First-principles data

hydroxylated monoclinic HfO2(-111), with 2.3 terminal OH and 2.3 bridging OH per nm², O atom (bonded to S, and to Hf of the surface; one of 2 alike) of intact adsorbed SO2, coverage 0.76 per nm²
functional: PBEsol ΔSCF on r2SCAN+rVV10 geometries
remark: its lab check passed, but had no case like this
O 1s core-level binding energy (CLBE, from the surface's pre-adsorption vacuum level, aligned to one measured peak): 536.81 eV
oxygen 1s core-electron binding energy shift (ΔCEBE) from the same level in the substrate: 1.46 eV